DFT results

1. free-standing (100) slab of polar orthorhombic (Pca21) Hf$_{0.5}$Zr$_{0.5}$O$_2$ with 6 cation layers, P ∥ c, alternating Hf/Zr planes, 3 H$_2$O(ads)/26 Å² on each face: LDA on r2SCAN+rVV10 geometries (remark: the same calculation in r2SCAN+rVV10 missed its lab check; the bare film is only metastable) binding energy per adsorbed H$_2$O relative to the pristine film (negative for favorable binding) -1.529 eV
2. free-standing ZrO$_2$ slab (parent phase: tetragonal P42/nmc, orientation: (110), cation layers: 8), hkl in the 3.6 × 3.6 × 5.2 Å cell setting, 2 H$_2$O/26 Å² adsorbed on each face: PBEsol on r2SCAN+rVV10 geometries (remark: the same calculation in r2SCAN+rVV10 missed its lab check; the bare film is only metastable) binding energy per adsorbed H$_2$O relative to the pristine film (negative for favorable binding) -1.678 eV
3. unsupported (100) nanosheet comprising 6 cationic layers of antipolar Pbca-HfO$_2$, hkl in the 10.0 × 5.2 × 5.0 Å cell setting, 4 H$_2$O/26 Å² adsorbed on each face: r2SCAN+rVV10 (remark: this method missed its lab check; the bare film is only metastable) binding energy per adsorbed H$_2$O relative to the pristine film (negative for favorable binding) -1.383 eV